According to PBE, cubic AlCuCdNi [F-43m, cubic] has a density of states within about 0.2 eV of the Fermi level of 0.396 states/eV per atom and a mean Fermi velocity of 8.321 10⁵ m/s.
According to PBEsol, GeSi2N4 [Cc] has a calculated band gap of 3.39 eV.
At the PBEsol level, In2GaAs3 [I-4m2] (+2.4% biaxial strain in the (001) plane, other dimensions held) shows a lowest optical phonon at the zone centre (negative if imaginary) of 51.17 cm⁻¹.
At the LDA level, Sc3AlN4 [C2/m] (-0.8% biaxial strain in the (001) plane) shows a volume of 10.1 Å³/atom.
According to PET-OMat-S (machine-learned potential), hexagonal CdSrP [P-6m2, hexagonal] has a volume of 26.1 Å³/atom.
According to PBEsol, rhombohedral double perovskite TaBiBa<sub>2</sub>O<sub>6</sub> (+1.6% equibiaxial strain in (0001), other strain components zero) has a mean electron mass of 0.50 m_e.
According to PBEsol, trigonal GaInSb<sub>2</sub> [P3m1, trigonal] (strained +3% in shear between [11-20] and [1-100]) (remark: without LO-TO splitting) has a top optical phonon of 204 cm-1.
According to PBEsol, ScBa2NbO6 [P4/mmm] has a lowest optical phonon at the zone centre (negative if imaginary) of -175.6 cm⁻¹.
At the PBE level, trigonal HfSiC<sub>2</sub> [P3m1, trigonal] (-1.5% equibiaxial strain in (11-20), other strain components zero) (remark: doubtful) shows a hole mass (harmonic mean over directions) of 0.792 m_e.
According to r2SCAN, orthorhombic FeCrBP [Pmn2<sub>1</sub>, orthorhombic] has a net moment of 0.66 μB/atom.
At the MEAM (force field) level, orthorhombic CoFeMn<sub>2</sub> [Pmm2, orthorhombic] (ε_[001] = -1%, uniaxial) shows an energy relative to the unstrained cell of 0.529 meV/atom and a uniaxial stress, positive in tension of -1.426 GPa.
At the PBE level, monoclinic FeCrSb<sub>8</sub> [C2/c, monoclinic] shows a largest spin moment on one atom of 2.760 μB.
At the PBE level, tetragonal CuAgYBaO<sub>5</sub> [P4mm, tetragonal] (+1% biaxial strain parallel to (001)) (remark: doubtful) shows a density of states within about 0.2 eV of the Fermi level of 0.425 states/eV per atom.
According to PBE+D3(BJ), AuGaH4 [Cmmm] (remark: doubtful) has a density of 6.827 g/cm³, a mean distance to the nearest neighbour of 1.608 Å, a lattice constant a of 5.509 Å, a lattice constant b of 6.972 Å, a lattice constant c of 3.429 Å and a mean distance from the H site to its first shell of neighbours of 1.751 Å.
At the PBEsol+SOC level, Si2CGe [Pmm2] (+2.25% shear strain between [100] and [001]) shows a calculated band gap of 0.00 eV.
According to r2SCAN, rhombohedral MnCo<sub>3</sub>Mg<sub>3</sub>O<sub>8</sub> [R-3m, rhombohedral] has a net moment of 0.40 μB/atom.
According to r2SCAN, cubic Ni<sub>2</sub>CoRu [F-43m, cubic] has a density of states within about 0.2 eV of the Fermi level of 0.873 states/eV per atom, a mean Fermi velocity of 2.314 10⁵ m/s, a spin polarisation near the Fermi level of -66.11 % and a largest spin moment on one atom of 2.101 μB.
According to PBEsol, tetragonal Mo<sub>2</sub>SrBaO<sub>6</sub> [P4/mmm, tetragonal] (-1.2% biaxial strain parallel to (001)) has a volume of 12.5 Å³/atom.
At the LAK level, orthorhombic MgCaNH [Imma, orthorhombic] shows a calculated band gap of 2.50 eV.
According to LAK, NaZnVO4 [Cmcm] (remark: doubtful) has a hole mass (harmonic mean over directions) of 2.977 m_e.
At the optB88-vdW level, orthorhombic Cu<sub>3</sub>LaBa<sub>2</sub>O<sub>7</sub> (remark: doubtful) shows a density of states within about 0.4 eV of the Fermi level of 0.375 states/eV per atom.
According to r2SCAN, monoclinic Cd<sub>3</sub>STe<sub>2</sub> [Cm, monoclinic] (-1.2% biaxial strain parallel to (001)) has a longest distance from S to its first shell of neighbours of 2.615 Å and a strain normal to the (001) plane of 1.139 %.
According to PET-OMat-S (machine-learned potential), RhNiCu [I4mm] (-1% biaxial strain in the (001) plane) has an energy relative to the unstrained cell of 1.414 meV/atom and a mean in-plane stress, positive in tension of -1.834 GPa.
At the PBEsol level, trigonal AlGaInSb<sub>3</sub> [P3m1, trigonal] (remark: doubtful) shows a shear modulus (Hill average) of 22.64 GPa, a Young's modulus (Hill average) of 58.78 GPa, an elastic constant C11 of 79.98 GPa, an elastic constant C12 of 38.81 GPa, an elastic constant C13 of 26.64 GPa and an elastic constant C33 of 93.12 GPa.